{"compound": "single W adatom on one pseudomorphic layer of Pd grown on Cu(100)", "method": "transition-state theory on PBEsol", "remark": "not checked against measurements; the adatom is metastable, as it's lower once it enters or rearranges the surface; the adatom is partly embedded, or the surface buckles under it; probably depends on the cell's size; the added element's arrangement is assumed; the prefactor is assumed, and may be tenfold off", "per-path rate constant for adatom exchange with a surface atom at 25 °C [s⁻¹]": 290, "per-path rate constant for adatom exchange with a surface atom at 100 °C [s⁻¹]": 44000, "per-path rate constant for adatom exchange with a surface atom at 250 °C [s⁻¹]": 1.4e+07, "per-path rate constant for adatom exchange with a surface atom at 400 °C [s⁻¹]": 3.7e+08}
{"compound": "single vanadium atom on the (100) face of aluminum", "method": "transition-state theory on r²SCAN+rVV10", "remark": "this method missed its lab check on barriers; the prefactor is assumed, and may be tenfold off", "per-path rate constant for adatom exchange with a surface atom at 25 °C [s⁻¹]": 78000, "per-path rate constant for adatom exchange with a surface atom at 100 °C [s⁻¹]": 2.8e+06, "per-path rate constant for adatom exchange with a surface atom at 250 °C [s⁻¹]": 1.7e+08, "per-path rate constant for adatom exchange with a surface atom at 400 °C [s⁻¹]": 1.6e+09}